DFT results

Formula & Case & Functional & Remark & Gibbs energy of the reactant complex relative to the separated reactants (25 °C) [kJ/mol] & Gibbs energy of the first transition state relative to the separated reactants (H transfer, 25 °C) [kJ/mol] & Gibbs energy of the intermediate relative to the separated reactants (with the bond whole, 25 °C) [kJ/mol] & Gibbs energy of the second transition state relative to the separated reactants (Si-O forms and Si-B breaks, 25 °C) [kJ/mol] & Gibbs energy of the product complex relative to the separated reactants (25 °C) [kJ/mol] \\
\hline
aqueous cleavage of the Si-B bond of SiH2(OH)-BH3⁻ (a cluster model of boron-doped silicon) by water (helped by H3PO4) & 1 M etchant, +3 explicit H2O, direct reaction, no adduct formed & PBE0-D3(BJ)/SMD//B3LYP-D4 & this method missed its lab check & 7.5 & 64.7 & 13.5 & 32.7 & -57.4 \\